Relaxed structures from a DFT study of Si on Al's site next to Zn on Al's site in AlN (P63mc)

They can include metastable forms, forms that only their symmetry keeps from distorting, and reference structures, such as a clean host or a free molecule. Many lattices were held, and may come from another functional. Learned potentials proposed many of the starting structures, and made any amorphous part.

A supercell with the defect (78 Al, 80 N, 1 Si and 1 Zn atoms), relaxed in r2SCAN:
160
Lattice="-12.4285 0 0 6.2142 -5.3817 9.9579 -1.5536 13.4542 0" pbc="T T T"
Al -12.417 1.81 0.005
Si -9.33 1.807 0.001
Al -6.216 1.809 0.003
Al -10.889 4.475 0.004
Al -7.745 4.482 0.005
Al -1.56 4.489 0.001
Al -12.426 7.174 0.001
Al -9.318 7.17 0.004
Al -3.111 7.174 0.002
Al -4.661 9.87 0
Zn -12.424 12.539 0.03
Al -9.344 12.541 0.008
Al -3.105 12.546 0.002
Al -6.217 12.56 0.006
N -9.32 1.801 1.79
N -7.769 -0.894 1.903
N -4.663 -0.895 1.905
N -1.555 -0.897 1.907
N -6.218 1.795 1.895
N -3.107 1.793 1.897
N 0.003 1.799 1.901
N -10.874 4.481 1.895
N -7.765 4.482 1.896
N -4.661 4.484 1.897
N -1.554 4.485 1.9
N -9.32 7.171 1.902
N -6.215 7.174 1.895
N -3.109 7.172 1.901
N 0.001 7.173 1.901
N -10.873 9.862 1.904
N -7.77 9.869 1.898
N -4.662 9.867 1.902
N -1.554 9.864 1.905
N -10.874 -0.895 2.049
Al -10.888 0.887 2.494
Al -7.761 0.889 2.478
Al -4.658 0.896 2.49
Al -1.551 0.893 2.489
Al -9.32 3.602 2.478
Al -6.209 3.589 2.491
Al -3.106 3.587 2.489
Al -0.005 3.59 2.494
Al -10.875 6.281 2.49
Al -7.765 6.282 2.491
Al -4.662 6.28 2.49
Al -1.554 6.28 2.49
Al -9.323 8.97 2.489
Al -6.217 8.97 2.485
Al -3.105 8.97 2.485
Al 0 8.973 2.49
Al -10.88 11.656 2.506
Al -7.768 11.66 2.492
Al -4.66 11.663 2.489
Al -1.552 11.659 2.505
N -9.307 -1.803 4.411
N -6.213 -1.792 4.394
N -3.111 -1.79 4.391
N -0.014 -1.801 4.416
N -7.779 0.905 4.372
N -4.663 0.898 4.391
N -1.551 0.898 4.393
N 1.563 0.923 4.393
N -9.321 3.58 4.369
N -6.214 3.585 4.382
N -3.106 3.588 4.386
N -0.002 3.593 4.391
N -7.766 6.276 4.387
N -4.663 6.279 4.389
N -1.555 6.279 4.39
N 1.554 6.275 4.386
N -9.319 8.967 4.389
N -6.217 8.968 4.385
N -3.107 8.968 4.386
N 0 8.969 4.396
Al -7.767 -0.896 4.981
Al -4.661 -0.897 4.981
Al -1.558 -0.897 4.984
Al 1.556 -0.895 4.951
Al -9.32 1.8 4.996
Al -6.217 1.795 4.977
Al -3.107 1.796 4.979
Al 0 1.8 4.983
Al -7.766 4.483 4.975
Al -4.661 4.484 4.977
Al -1.557 4.488 4.982
Al 1.555 4.484 4.979
Al -9.321 7.174 4.977
Al -6.215 7.176 4.988
Al -3.109 7.177 4.977
Al 0 7.174 4.98
Al -7.768 9.864 4.981
Al -4.662 9.865 4.958
Al -1.557 9.862 4.985
Al 1.557 9.861 4.987
N -6.211 -3.589 6.884
N -3.103 -3.585 6.853
N -0.006 -3.594 6.895
N 3.108 -3.592 6.888
N -7.764 -0.892 6.88
N -4.654 -0.903 6.891
N -1.561 -0.899 6.893
N 1.554 -0.893 6.867
N -6.214 1.788 6.876
N -3.108 1.793 6.878
N -0.002 1.795 6.882
N 3.11 1.796 6.885
N -7.768 4.477 6.864
N -4.662 4.477 6.866
N -1.557 4.489 6.883
N 1.557 4.483 6.877
N -9.327 7.177 6.867
N -6.214 7.183 6.887
N -3.106 7.187 6.877
N 0 7.173 6.878
Al -3.124 8.974 7.449
Al -6.218 -1.795 7.471
Al -3.105 -1.81 7.452
Al 0.006 -1.791 7.457
Al 3.106 -1.792 7.459
Al -7.766 0.899 7.476
Al -4.659 0.897 7.467
Al -1.556 0.899 7.468
Al 1.554 0.897 7.466
Al -6.215 3.589 7.468
Al -3.112 3.589 7.472
Al -0.001 3.592 7.47
Al 3.111 3.592 7.479
Al -7.774 6.275 7.478
Al -4.659 6.272 7.479
Al -1.557 6.285 7.472
Al 1.556 6.28 7.472
Al -6.2 8.978 7.467
Al 0 8.964 7.469
Al 3.111 8.962 7.47
N -7.859 6.23 9.332
N -4.568 6.22 9.331
N 1.537 -4.481 9.371
N 4.679 -4.483 9.371
N -1.649 -4.423 9.399
N -4.568 -4.311 9.363
N -3.089 -1.878 9.401
N -6.223 -1.781 9.369
N 0.004 -1.793 9.362
N 3.107 -1.795 9.364
N -4.651 0.878 9.369
N -1.558 0.881 9.369
N 1.55 0.894 9.366
N 4.66 0.898 9.372
N -6.213 3.58 9.367
N -3.099 3.568 9.37
N -0.005 3.591 9.369
N 3.098 3.576 9.374
N -1.554 6.302 9.372
N 1.536 6.285 9.371
Al 3.112 -3.59 9.953
Al 1.559 -0.896 9.955
Al -0.002 1.795 9.954
Al -4.655 4.483 9.956
Al -1.561 4.493 9.954
Al 4.657 4.49 9.957
